hexagonal Ag2O in P-3m1, +3% biaxial strain in the (0001) plane; DFT-PBEsol; minimum optical phonon frequency ω$_{min}$ at the Γ point (imaginary modes negative) 134.2 cm^-1
GaP, sheet; GFN1-xTB (tight binding); minimum optical phonon frequency ω$_{min}$ at the Γ point (imaginary modes negative) -63.98 cm^-1
CdHgSTe in P3m1, -2% biaxial strain in the (0001) plane; PW91; minimum optical phonon frequency ω$_{min}$ at the Γ point (imaginary modes negative) 19.93 cm^-1
trigonal InAlAsSb in P3m1, (10-10) biaxial strain, ε = -0.75%; DFT (LDA); minimum optical phonon frequency ω$_{min}$ at the Γ point (imaginary modes negative) 41.20 cm^-1